DFT results

Formula; Symmetry; Case; Functional; Result
Cu2SnTe3; Cm; -; HSE06; DOS near EF (about ±0.4 eV) 0.049 states/eV per atom
Ba2TiRuO6; P4/mmm; neutral Ru antisite on the Ti site, 40-atom cell; r²SCAN; "DOS near EF (about ±0.4 eV) 0.206 states/eV per atom; spin polarization ratio near the Fermi energy -58.99 %; net spin magnetic moment per cell 10.13 μB; maximum local spin moment 1.166 μB"
Co4ZnSi3; R3; -; r²SCAN; "DOS near EF (about ±0.4 eV) 0.369 states/eV per atom; spin polarization ratio near the Fermi energy -25.40 %; maximum local spin moment 0.680 μB"
L10 NbIr; -; Mn-on-Nb substitution, 1 in 16; TASK; DOS near EF (about ±0.4 eV) 0.660 states/eV per atom
ordered SnS0.75Se0.5Te0.75; Cm; Sb-on-Sn substitution (next to 3 S, 2 Se and 1 Te), 1 in 8; r²SCAN; DOS near EF (about ±0.4 eV) 0.244 states/eV per atom
YPdSn; P31m; Pt-on-Pd substitution (next to 6 Sn and 3 Y), 1 in 9; v2-sregTM; DOS near EF (about ±0.4 eV) 0.408 states/eV per atom
Au7AgIn2Sn2; C2/m; -; HSE12; DOS near EF (about ±0.4 eV) 0.292 states/eV per atom
Zr2Ir3PtSi4; P-4m2; neutral Zr antisite on the Ir site (4-fold site), 40-atom cell; vdW-DF2; DOS near EF (about ±0.4 eV) 0.389 states/eV per atom